The reaction Si3H8(g) → Si3H7* + H* (dissociative adsorption) at the two atoms of one dimer (bare Si and bare Si) on otherwise passivated Si(001)-(2×1):Cl surface (2.36 nm² cell) was studied in r2SCAN+rVV10 (remark: so low a frequency is only rough), where its lower bound for the imaginary frequency ν‡ at the saddle point equals 129 1/cm.